Simulation summary

We ran r2SCAN on the SrNiAl$_{4}$(010) surface (Cmcm) (spin-unpolarized) and found that its γ$_{surf}$ is 1.00 J/m2. We ran r2SCAN on the (10-17) surface of LaLiSe2 (R-3m, No. 166) and found that its γ$_{surf}$ is 0.37 J/m2. When the (101) surface of Ga2SbP (I-42d) is calculated with r2SCAN+rVV10, the γ$_{surf}$ is 1.02 J/m2. We ran r2SCAN on the pyrite-type PdN$_{2}$(302) surface (Pa-3) (remark: perhaps lowered by a distortion) and found that its γ$_{surf}$ is 0.49 J/m2. When the EuGe2-type BaSi$_{2}$(01-11) surface is calculated with r2SCAN, the γ$_{surf}$ is 0.51 J/m2. When the monoclinic ZnAs$_{2}$(110) surface is calculated with r2SCAN, the γ$_{surf}$ is 0.45 J/m2. When the Cd$_{2}$SnSiAs$_{4}$(110) surface (I-4) is calculated with r2SCAN+rVV10, the γ$_{surf}$ is 0.73 J/m2. We ran r2SCAN on the Zn$_{3}$BeSe$_{4}$(210) surface (P-43m) and found that its γ$_{surf}$ is 0.58 J/m2.